Calculated properties

| compound | symmetry | system | measured | functional | remark | result |
|---|---|---|---|---|---|---|
| RbAuF4 (rubidium tetrafluoroaurate) | P4/mmm, no. 123 | - | - | r2SCAN+rVV10 | - | density of states within about 0.2 eV of the Fermi energy 0.155 states/eV per atom |
| AsIn5Sb4 | I-4, no. 82 | - | - | GGA-PBEsol | - | elastic constant C44 27.76 GPa; Poisson's ratio νH in the Hill approximation 0.297; empirically estimated Vickers hardness 3.185 GPa; aggregate compressional wave velocity VP 3.591 km/s; transverse wave speed cT in a polycrystalline solid 1.929 km/s; ΘD (elastic) 199.4 K |
| TaCu2 | Immm | - | - | WC | - | mean Fermi velocity ⟨vF⟩ 5.127 10⁵ m/s |
| Ag2GaBiGeO6 | C2 | - | - | HSE06+BSE | - | median energy of optical transitions 6.262 eV |
| C13H6F4O4Se | P212121 | - | - | r2SCAN+D3(BJ) | doubtful | electron band mass 5.74 m_0 |
| VO2 (vanadium dioxide) | Pbcn, no. 60 | - | - | PBEsol+SOC | - | magnetic moment per atom 0.33 μB/atom |
| strontium cobalt hydride (Sr2CoH5) | I4mm, no. 107 | - | - | GGA-PBEsol | - | K0 46 GPa |
| AsBiCo2S2 | P21, no. 4 | - | - | vdW-DF-C09 | doubtful | electron band mass 0.72 m_0 |
| Ni-Cu compound Ni2Cu3 | Immm, no. 71 | - | - | HSE06 | - | density of states within about 0.2 eV of the Fermi energy 0.289 states/eV per atom; maximum spin magnetic moment on a single atom 0.905 μ_B |
| AgSbSe2 (silver antimony selenide) | R-3m, no. 166 | - | - | r²SCAN | - | Hill shear modulus 21.64 GPa; Young's modulus (Voigt–Reuss–Hill average) 58.38 GPa; elastic constant C11 105.4 GPa; elastic constant C12 48.15 GPa; elastic constant C13 50.23 GPa; elastic constant C33 78.27 GPa |
| higher manganese silicide Mn4Si7 | - | - | a = 5.526, c = 17.516 Å (tetragonal, powder diffraction file), density 5.186 g/cm³ (tetragonal Mn4Si7 type) | r²SCAN | - | lattice constant a 5.456 angstrom; unit cell dimension c 17.15 angstrom; density ρ 5.417 g/cc; ⟨dNN⟩ 2.291 angstrom; shortest Si nearest-neighbour distance 2.270 angstrom; longest center-to-vertex distance in the Si coordination polyhedron 2.875 angstrom |
| 3R-niobium disulfide | - | +1% axial strain in the [11-20] direction | - | rev-vdW-DF2 | - | mean Fermi velocity ⟨vF⟩ 2.247 10⁵ m/s; strain energy per atom 0.812 meV/atom; uniaxial stress (+ tensile, − compressive) 1.485 GPa |